Simulation summary

- monoclinic Gd2GeO5 (P21/c): r2SCAN electric field gradient V_zz at Ge 8.78 ×10²¹ V/m², η of the EFG at Ge 0.74, unsigned quadrupole coupling constant (QCC) of Ge 41.6 MHz, highest Ge NQR frequency 6.62 MHz
- monoclinic Ga2Ru2Ca2C (C2/m): r2SCAN electric field gradient V_zz at C -3.16 ×10²¹ V/m², η of the EFG at C 0.38
- hexagonal Tc2LaBa3O9 (P63/mmc): r2SCAN electric field gradient V_zz at La -9.26 ×10²¹ V/m², η of the EFG at La 0.00, unsigned quadrupole coupling constant (QCC) of La 46.1 MHz, highest La NQR frequency 9.88 MHz, electric field gradient V_zz at Tc -2.41 ×10²¹ V/m², η of the EFG at Tc 0.00
- rhombohedral Sc8As3Se4S (R-3m): r2SCAN electric field gradient V_zz at As -0.42 ×10²¹ V/m², η of the EFG at As 0.14, unsigned quadrupole coupling constant (QCC) of As 3.19 MHz, highest As NQR frequency 1.60 MHz, electric field gradient V_zz at S 0.40 ×10²¹ V/m², η of the EFG at S 0.00
- Y2FeCo3Si4 (P-4m2): r2SCAN electric field gradient V_zz at Y -3.51 ×10²¹ V/m², η of the EFG at Y 0.17, electric field gradient V_zz at Fe -0.90 ×10²¹ V/m², η of the EFG at Fe 0.00
- tetragonal BiCa2 (P4/nmm): r2SCAN+rVV10 electric field gradient V_zz at Bi 3.54 ×10²¹ V/m², η of the EFG at Bi 0.00, unsigned quadrupole coupling constant (QCC) of Bi 36.1 MHz, highest Bi NQR frequency 6.01 MHz
- orthorhombic Ba4GeSb (Pnma): r2SCAN electric field gradient V_zz at Sb -3.76 ×10²¹ V/m², η of the EFG at Sb 0.83, unsigned quadrupole coupling constant (QCC) of Sb 49.4 MHz, highest Sb NQR frequency 13.4 MHz
- trigonal VMnKCl6 (P312): r2SCAN+U+rVV10 electric field gradient V_zz at Cl -8.09 ×10²¹ V/m², η of the EFG at Cl 0.86, unsigned quadrupole coupling constant (QCC) of Cl 16.0 MHz, highest Cl NQR frequency 8.93 MHz